According to r²SCAN + T-matrix and Boltzmann transport, a Bi_C center in 4H-CSi [P63mc, hexagonal] (4H phase, defect on the C h site, charge state +1, without free-carrier scattering, orientationally averaged) (remark: this method missed its lab check on dopants that give free carriers; the defect's scattering is probably a little low) has a defect concentration for a 10% reduction in lattice thermal conductivity at 300 K of 1.4e+18 per cm³ and a defect concentration for a 50% reduction in lattice thermal conductivity at 300 K of 2.8e+19 per cm³.